{"formula": "hexagonal Zr20Pd3Ge9", "sg": "P63/mcm", "xc": "r2SCAN", "ΔE_f [eV/atom]": -0.76}
{"formula": "AlSiTe3", "sg": "P-31m", "xc": "r2SCAN+rVV10", "ρ [g cm⁻³]": 4.97, "decomposition energy ΔE_d (compound minus competing phases) [meV per atom]": -14, "cohesion energy [eV/atom]": 3.52}
{"formula": "tetragonal WSi2", "sg": "I4/mmm", "xc": "HSE06", "computed electronic band gap [eV]": 0.00, "expt.": "WSi2 (hexagonal, P6222): band gap = 0.4 eV (film, from temperature dependence of resistivity, resistivity versus temperature)"}
{"formula": "tetragonal Ta5W2C5(110) surface", "sg": "I4/mmm", "xc": "r2SCAN", "WF [eV]": 4.07}
{"formula": "monoclinic Na2(NH3)2Te", "sg": "C2/m", "xc": "vdW-DF3-opt2", "volume per atom [Å³ per atom]": 14.7}
{"formula": "monoclinic Sc3Zr4Ir4Cu3Sn3Sb4(31-1) surface", "sg": "C2", "xc": "r2SCAN", "remark": "may be polar", "surface energy σ [J m⁻²]": 1.61}
{"formula": "Cu4GeO6", "sg": "C2", "xc": "r2SCAN+U+rVV10", "volume per atom [Å³ per atom]": 12.4}
{"formula": "rhombohedral SiS2F12", "sg": "R-3", "xc": "r2SCAN+rVV10", "ΔE_f [eV/atom]": -2.34}